orthorhombic Cu2GeSe2Te (Imm2) was studied in GGA-PBEsol, where its formation energy from the elements equals -0.17 eV per atom. Within GGA-PBEsol, orthorhombic Li3TaNb2Co3Al3 (Imm2) is found to have a formation energy from the elements of -0.35 eV per atom.